crystal, symmetry, case, functional, remark, result
SnCaSr, "P31m, no. 157", "neutral tin vacancy (V_Sn) (next to 6 Ca and 3 Sr), 27-atom cell", HSE, "doubtful: the moment doesn't fit the electron count, so bands are partly filled on this k-mesh", computed energy gap between occupied and unoccupied states 0.000 eV; net magnetic moment of the simulation cell (spin only) 1 μB; largest atomic spin magnetic moment 0.020 μB
Co5Fe3, "P4mm, no. 99", "iron-site chromium (Cr_Fe) (site 1 of 3), 1 in 12", r²SCAN, -, substitution energy E_sub 1.0 eV
ordered YP0.8Sb0.2, "R-3m, no. 166", "(11-20) surface, 4.0 Å film", r²SCAN, -, ionization potential (IP) 4.4 eV
TlCo2Se2, "I4/mmm, no. 139", "(1 0 1) surface, 7.3 Å film", HSE, doubtful: this k-mesh is coarse for a metal, E_vac − E_F 4.2 eV
PtRhGe2, "Pmn2_1, no. 31", "rhodium-site silver (Ag_Rh), 1 in 8", r2SCAN+rVV10, doubtful: it includes the strain energy of another functional's geometry, substitution energy E_sub 1.9 eV
SnRb2Br5Cl, "I4mm, no. 107", -, GGA-PBEsol, -, volume per atom 33 Å³/atom
V5Si, "Cmmm, no. 65", "(0 1 0) surface, 18.3 Å film", GGA-PBEsol, -, E_vac − E_F 5.1 eV
MgZrPtPd, F-43m, "(110) surface, 11.4 Å film", HSE, doubtful, DOS within ~0.2 eV of E_F 0.499 states/eV per atom
Ta3TiO6, "R-3, no. 148", "neutral hydrogen interstitial (H_i), 40-atom cell, from the pure elements", r2SCAN+D3(BJ), -, energy of formation -0.1 eV
In4Sn5, C2/m, "(010) surface, 7.2 Å film", GGA-PBEsol, -, E_vac − E_F 4.0 eV
CsCl-type TiBe, -, "neutral titanium vacancy (V_Ti), 64-atom cell, Be-rich", r2SCAN+D3(BJ)-ATM, doubtful, energy of formation 2.6 eV
IrMg6, "Cmcm, no. 63", "neutral carbon interstitial (C_i), 42-atom cell, Ir-rich", GGA-PBEsol, -, energy of formation 1.3 eV